Calculated properties

When As substituting for N in Mg2NF [I41/amd] (1 in 10) is calculated with DFT-HSE06, the calculated widest gap near the Fermi level is 3.078 eV and the calculated gap between filled and empty levels is 3.078 eV.

We ran DFT-HSE06 on BiSb3Se6 [P21/m] and found that its calculated widest gap near the Fermi level is 0.835 eV and its calculated gap between filled and empty levels is 0.835 eV.